When GeSc2Zn3 [Fmmm] is calculated with r2SCAN, the V/N is 17 Å^3/atom.
When F6HfMn [R-3] is calculated with HSE06 (remark: doubtful), the V/N is 18 Å^3/atom.
When Ag2Cr2S6Si [C2/m] is calculated with PET-OMat-S (machine-learned potential) (remark: not the ground state), the V/N is 21 Å^3/atom.
We ran PBEsol on Al5CdMn [Ama2] and found that its V/N is 16 Å^3/atom.